DFT results

| Compound | Space group | Case | Functional | Remark | Result |
|---|---|---|---|---|---|
| low-cristobalite aluminum orthophosphate | - | substitutional Si impurity at the Al site, substituted fraction x = 1/4 | LDA | doubtful: it includes the strain energy of another functional's geometry | energy of substitution 4.93 eV |
| rutile stannic oxide | - | substitutional Cu impurity at the Sn site, substituted fraction x = 1/8 | r2SCAN+rVV10 | - | total spin magnetic moment of the cell 1.033 μB; highest spin magnetic moment among all atomic sites 0.631 μB |
| Ba4SeTe3 | Cmmm | neutral Ba-site vacancy (next to 2 Se and 4 Te), 32-atom host supercell, chemical potentials taken from the elemental phases | GGA-PBEsol | - | formation energy 6.25 eV |
| BiAsSe3 | - | neutral Se vacancy (next to 3 As) in a sheet, 45-atom cell, from the pure elements | GGA-PBEsol | doubtful | formation energy 1.57 eV |
| ZnCd2SeTe2 | I-4m2 | (100) face, d_slab = 11.0 Å | rVV10 | - | EA 4.30 eV |
| AuHf2N | P63/mmc | substitutional In impurity at the Au site, substituted fraction x = 1/8 | r²SCAN | - | lattice parameter a 3.251 Å; lattice parameter c 13.96 Å; average bond length at the dopant site (12 nearest neighbors) 3.122 Å; relative change in mean atomic volume 0.787 % |
| lithium niobate-type zinc metagermanate | - | substitutional Si impurity at the Ge site, substituted fraction x = 1/8 | HSE | - | calculated maximum gap around the Fermi energy 3.893 eV; calculated ε(lowest unoccupied) − ε(highest occupied) 3.893 eV |
| CsH4AlO2F4 | C2/c | neutral F-site vacancy (site 1 of 2), 24 atoms per supercell | HSE | doubtful: a label or description may not fit the structure that was computed | mean radial displacement of the defect's first coordination shell (positive outward) -0.007 Å; maximum host-atom displacement Δr_max 2.432 Å |